K3HoV2O8 (P-3m1) by DFT-r2SCAN => m* of holes parallel to the (001) plane 3.2 mₑ, effective mass of holes in the c direction 3.6 mₑ
BaMgPt<sub>2</sub>Si<sub>2</sub> (P-3m1, trigonal) by DFT-HSE06 => calculated electronic band gap 0.00 eV
FeNbSi (Pnma, orthorhombic) by DFT-r2SCAN => maximum spin moment within an atomic sphere 2.35 μ_B, average spin splitting in the highest 1 eV of occupied states 0.085 eV, average spin splitting within 1 eV above the conduction band minimum 0.059 eV, stabilization energy of the best altermagnetic state over the best competing magnetic state 24 meV per magnetic atom
Cl<sub>5</sub>HgMo (P-1, triclinic) by r²SCAN+U+rVV10 => m<sub>e</sub>* at 3° from a 4.2 mₑ, effective electron mass at 20° to the [01−1] direction 31 mₑ
AgNSc<sub>3</sub> (I4/mcm, tetragonal) by DFT-r2SCAN => zz component of the Ag electric-field-gradient tensor in its principal axis system -1.27 ×10²¹ V/m², η<sub>Q</sub>(Ag) 0.00, zz component of the N electric-field-gradient tensor in its principal axis system 0.09 ×10²¹ V/m², η<sub>Q</sub>(N) 0.00, absolute value of the nuclear quadrupole coupling constant of nitrogen 0.046 MHz, highest NQR transition frequency for N 0.034 MHz
CdCl<sub>6</sub>MnSn (P-31c, trigonal) by r²SCAN+U+rVV10 => m* of holes parallel to the (001) plane 1.3 mₑ, effective mass of holes in the c direction 0.83 mₑ
LaRu<sub>2</sub>Sb<sub>2</sub> (P4/nmm, tetragonal) by DFT-r2SCAN => Im ε<sub>inter</sub> at ħω = 0.5 eV 52, Im ε<sub>inter</sub> at ħω = 0.75 eV 40, Im ε<sub>inter</sub> at ħω = 1 eV 27, Im ε<sub>inter</sub> at ħω = 1.25 eV 20, Im ε<sub>inter</sub> at ħω = 1.5 eV 20, Im ε<sub>inter</sub> at ħω = 2 eV 16
DyK<sub>3</sub>Pm<sub>2</sub>S<sub>6</sub> (C2/m, monoclinic) by DFT-HSE06 (remark: 4f levels left out) => calculated electronic band gap 3.16 eV
BaGa<sub>4</sub>Sr<sub>2</sub> (Immm, orthorhombic) by DFT-r2SCAN => closest Ga–Ga contact distance 2.55 Å, nearest-neighbour bond length d(Sr–Ga) 3.35 Å, nearest-neighbour bond length d(Ba–Ga) 3.57 Å
HZO (P2<sub>1</sub>/c, monoclinic) by DFT-r2SCAN => elastic stiffness constant C<sub>46</sub> -48.8 GPa
CaGe<sub>3</sub>V (P6<sub>3</sub>/mmc, hexagonal) by DFT-r2SCAN => absolute value of the nuclear quadrupole coupling constant of vanadium 3.95 MHz, highest NQR transition frequency for V 0.846 MHz, zz component of the Ge electric-field-gradient tensor in its principal axis system 3.40 ×10²¹ V/m², η<sub>Q</sub>(Ge) 0.08, absolute value of the nuclear quadrupole coupling constant of germanium 16.1 MHz, highest NQR transition frequency for Ge 2.68 MHz
MgPd<sub>3</sub>Ti<sub>2</sub> (P4/mmm, tetragonal) by DFT-r2SCAN => formation energy -0.60 eV atom⁻¹
Sc<sub>3</sub>Si<sub>3</sub>Zr<sub>2</sub> (P6<sub>3</sub>/mcm, hexagonal) by DFT-r2SCAN => bare conduction-electron plasma energy E<sub>p</sub> 2.85 eV, minimum unscreened ħω_p over polarizations 2.49 eV, lowest bulk plasmon energy 16.20 eV, total solar absorptance of an opaque surface 50 %, T<sub>vis</sub> of a 10 nm film 25 %, width of the hyperbolic frequency range 0.00 eV
Y6MnBr10 (P-1) by r²SCAN+rVV10 => formation energy -1.68 eV atom⁻¹
AgBa<sub>4</sub>Ir<sub>3</sub> (Pm, monoclinic) by DFT-r2SCAN => mean imaginary part of the interband dielectric function from 800 to 2500 nm 23
C<sub>14</sub>H<sub>9</sub>N<sub>3</sub>O<sub>3</sub> (P2<sub>1</sub>, monoclinic) by r²SCAN+rVV10 => nearest-neighbour bond length d(C–H) 1.08 Å, nearest-neighbour bond length d(O–N) 1.22 Å, nearest-neighbour bond length d(C–N) 1.30 Å, nearest-neighbour bond length d(C–O) 1.36 Å, closest C–C contact distance 1.38 Å
Mg4NiCu (P4/mcc) by DFT-r2SCAN => absolute value of the nuclear quadrupole coupling constant of nickel 18.7 MHz, highest NQR transition frequency for Ni 9.34 MHz, zz component of the Cu electric-field-gradient tensor in its principal axis system -3.89 ×10²¹ V/m², η<sub>Q</sub>(Cu) 0.00, absolute value of the nuclear quadrupole coupling constant of copper 20.7 MHz, highest NQR transition frequency for Cu 10.3 MHz
CuS<sub>8</sub>Sc<sub>4</sub>Y (R3m, rhombohedral) by DFT-r2SCAN => effective mass of electrons 0.74 mₑ
NiRe<sub>2</sub>O<sub>8</sub>·4H<sub>2</sub>O (P-1, triclinic) by r²SCAN+U+rVV10 => elastic stiffness constant C<sub>11</sub> 43.5 GPa, elastic stiffness constant C<sub>12</sub> 21.4 GPa, elastic stiffness constant C<sub>13</sub> 22.5 GPa, elastic stiffness constant C<sub>22</sub> 29.9 GPa, elastic stiffness constant C<sub>23</sub> 14.8 GPa, elastic stiffness constant C<sub>33</sub> 45.4 GPa
MoRuSi (Pnma) by DFT-r2SCAN => elastic stiffness constant C<sub>44</sub> 94.5 GPa, elastic stiffness constant C<sub>55</sub> 126 GPa, elastic stiffness constant C<sub>66</sub> 124 GPa
Al<sub>3</sub>ZnZr<sub>2</sub> (R-3m, rhombohedral) by DFT-r2SCAN => ρ × λ (worst axis) 26.7 ×10⁻¹⁶ Ω m²
Ca<sub>2</sub>In<sub>8</sub>Rh (P4/mmm, tetragonal) by DFT-r2SCAN => formation energy -0.45 eV atom⁻¹
Hf<sub>6</sub>PtSn<sub>2</sub> (P-62m, hexagonal), 119Sn nuclear gamma resonance (NGR) spectrum by DFT-r2SCAN => Sn isomer shift relative to CaSnO<sub>3</sub> or SnO<sub>2</sub> 1.63 mm/s, quadrupole splitting ΔE<sub>Q</sub> of Sn -1.05 mm/s, zz component of the Sn electric-field-gradient tensor in its principal axis system 12.7 ×10²¹ V/m², η<sub>Q</sub>(Sn) 0.00
BaRhIrAs2 (I-4m2) by DFT-r2SCAN => bare conduction-electron plasma energy E<sub>p</sub> 4.07 eV, lowest bulk plasmon energy 13.67 eV, total solar absorptance of an opaque surface 54 %, T<sub>vis</sub> of a 10 nm film 36 %, width of the hyperbolic frequency range 0.00 eV, mean imaginary part of the interband dielectric function from 800 to 2500 nm 15
Fe<sub>4</sub>LaZn<sub>8</sub> (I4/mmm, tetragonal) by DFT-r2SCAN => average net Bader charge per La atom 1.42 e, average net Bader charge per Fe atom -0.05 e, average net Bader charge per Zn atom -0.15 e
Sr2Pd3PtSb4 (P-4m2) by DFT-r2SCAN => average net Bader charge per Sr atom 1.45 e, average net Bader charge per Pd atom -0.67 e, average net Bader charge per Pt atom -0.98 e, average net Bader charge per Sb atom 0.02 e
AlFe<sub>2</sub> (Cmcm, orthorhombic) by DFT-r2SCAN => average net Bader charge per Fe atom -0.67 e, average net Bader charge per Al atom 1.34 e
EuLiLuSe<sub>3</sub> (C2/m, monoclinic) by DFT-HSE06 => calculated E<sub>g</sub> (direct) 1.18 eV
Ag<sub>2</sub>AuSe<sub>4</sub>Sn (I-42m, tetragonal) by r²SCAN+rVV10 => elastic stiffness constant C<sub>11</sub> 58.6 GPa, elastic stiffness constant C<sub>12</sub> 49.9 GPa, elastic stiffness constant C<sub>13</sub> 53.2 GPa, elastic stiffness constant C<sub>33</sub> 66.7 GPa, elastic stiffness constant C<sub>44</sub> 14.9 GPa, elastic stiffness constant C<sub>66</sub> 17.3 GPa
K2AgPbF8 (P-1) by DFT-r2SCAN => mean Ag spin magnetic moment including the spin polarization it induces 1 μ_B
La6GaTe5 (C2/m) by r²SCAN+rVV10 => ρ × λ (worst axis) 26.1 ×10⁻¹⁶ Ω m²
Ca<sub>2</sub>FeRhSn<sub>4</sub> (Amm2, orthorhombic) by DFT-r2SCAN => magnetization 0.15 T, spin polarisation P(E<sub>F</sub>) 2 %